Calculated properties

A V_Nb× center in MoNbO₄ in I4̄m2 (30-atom cell) was studied in r2SCAN, where its mean outward shift of the defect site's first shell of neighbours equals 0.025 Å and its largest shift of a host atom equals 0.325 Å.
A neutral Y vacancy (site 3 of 3) in Y6ScGaN8 in R-3m (48-atom cell) was studied in r2SCAN, where its mean outward shift of the defect site's first shell of neighbours equals 0.187 Å and its largest shift of a host atom equals 0.197 Å.
A V_Ge× center in Rh₃La₂Ge in P6₃/mmc (36-atom cell) was studied in r2SCAN, where its mean outward shift of the defect site's first shell of neighbours equals 0.133 Å and its largest shift of a host atom equals 0.166 Å.
Within r2SCAN, a neutral Cu vacancy in Pt2CuZn in R-3m (36-atom cell) is found to have a mean outward shift of the defect site's first shell of neighbours of -0.010 Å and a largest shift of a host atom of 0.026 Å.
Within r2SCAN, a neutral Cu vacancy (site 5 of 7) in Cu14ZnSn in Amm2 (48-atom cell) is found to have a mean outward shift of the defect site's first shell of neighbours of -0.020 Å and a largest shift of a host atom of 0.049 Å.
A V_Ga× center in GaRh₂Ta in P4/mmm (32-atom cell) was studied in r2SCAN (remark: doubtful: the result may have an error that comes from the set-up or the analysis), where its mean outward shift of the defect site's first shell of neighbours equals -0.016 Å.
A V_Hf× center in ordered Hf₂In₀.₅Ga₀.₅ in P4/mcc (24-atom cell) was studied in r2SCAN, where its mean outward shift of the defect site's first shell of neighbours equals -0.464 Å and its largest shift of a host atom equals 1.401 Å.
Within r2SCAN, a neutral Mn vacancy in MnFe4Co2Ni in I4/mmm (32-atom cell) is found to have a mean outward shift of the defect site's first shell of neighbours of -0.117 Å and a largest shift of a host atom of 0.118 Å.